Formula  Symmetry  Case  Method  Remark  Result  experiment
TiCo4Al3  I4/mmm  -  MGGAC  -  magnetization M 0.18 μ_B/atom  -
rhombohedral KFeSe₃  R-3m  -  HSE  -  magnetization M 0.02 μ_B/atom  -
NiAg3O6  Cmmm  -  MS0  -  computed Eg 0.00 eV  -
tetragonal MoPd₇  I4/mmm  -  GGA-PBEsol  -  lowest q = 0 optical phonon frequency ν_opt (minus sign if imaginary) 109.7 cm⁻¹  -
orthorhombic MoTaS₄  Pmmn  -  rVV10  -  formation energy from the elements -1.05 eV atom⁻¹  -
rhombohedral Ag₉Al₅Cd  R3  -  PET-OMAD-S (machine-learned potential)  -  lowest q = 0 optical phonon frequency ν_opt (minus sign if imaginary) -33.94 cm⁻¹  -
tetragonal PtCo₃Ag₃Cu  P-4m2  -  PET-OMat-S (machine-learned potential)  -  average volume per atom 14.2 Å³/atom  -
γ-lithium phosphate  -  +1% equibiaxial strain in (010)  r²SCAN+D3(BJ)-ATM  -  E_strained − E_unstrained 0.721 meV atom⁻¹; mean in-plane normal stress in the tension-positive convention 1.208 GPa  -
cubic ZrSi₅N₈  F-43m  at the lattice parameters of GeSi₅N₈  GGA-PBEsol  -  reciprocal of the direction-averaged inverse hole effective mass 1.477 m0  -
rhombohedral CaInAsSe  R3m  -  r²SCAN  -  bulk modulus B0 43 GPa  -
cubic MgMnIrPt  F-43m  -  HSE  not the ground state  computed Eg 0.00 eV  -
rhombohedral ordered Sn₀.₅Si₀.₁₂₅Ge₀.₃₇₅  R3m  uniaxial strain ∥ [0001]: +1.5%, transverse dimensions constant  MACE-MPA-0 (machine-learned potential)  -  E_strained − E_unstrained 1.636 meV atom⁻¹; uniaxial stress (+ tensile, − compressive) 1.196 GPa  -
ScOI  Pmmn  -  rev-vdW-DF2  -  bulk modulus B0 36 GPa  -
orthorhombic K₂PdO₂  Cmc2₁  -  r²SCAN  -  average volume per atom 16.6 Å³/atom  -
orthorhombic NaB₆C  Amm2  +1% equibiaxial strain in (001)  MACE-MPA-0 (machine-learned potential)  -  E_strained − E_unstrained 2.060 meV atom⁻¹; mean in-plane normal stress in the tension-positive convention 4.044 GPa  -
hexagonal GdNiGe  P6₃/mmc  -  PET-OMat-S (machine-learned potential)  doubtful: it relaxed to a cell whose proportions differ from the given one's by over 8%  G_VRH 27.23 GPa; Young's modulus (Voigt–Reuss–Hill average) 73.50 GPa; elastic constant C11 137.4 GPa; elastic constant C12 86.35 GPa; elastic constant C13 67.88 GPa; elastic constant C33 75.80 GPa  -
tetragonal Sc₃Ni₂Cd  P4/mmm  -  HSE  -  formation energy from the elements -0.45 eV atom⁻¹  -
trigonal ordered Ga₀.₅Al₀.₅P₀.₆₂₅As₀.₃₇₅  P3m1  -  LDA  -  computed direct gap Eg,dir 0.912 eV  -
cubic cobalt  Fm-3m  uniaxially strained by -3% along [001]  HISS  -  computed Eg 0.00 eV  unstrained Co (A1, Fm-3m): band gap 0 eV (metallic, no gap)
NaCaCoH6  F-43m  -  GGA-PBEsol  -  formation energy from the elements -0.46 eV atom⁻¹  -
cubic Re₃Si  Fm-3m  at the lattice parameters of Ti₃Si  revTPSS  -  computed Eg 0.00 eV  -
orthorhombic Au₂Ag₆Sb  Immm  -  PET-OMAD-S (machine-learned potential)  -  lowest q = 0 optical phonon frequency ν_opt (minus sign if imaginary) 54.55 cm⁻¹  -
tetragonal ZrCoAs  P4/nmm  -  PET-OMat-S (machine-learned potential)  -  lowest q = 0 optical phonon frequency ν_opt (minus sign if imaginary) 42.04 cm⁻¹  -
tetragonal carbon disulfide  P4₂/mnm  2 GPa  LDA  -  average volume per atom 19.8 Å³/atom  -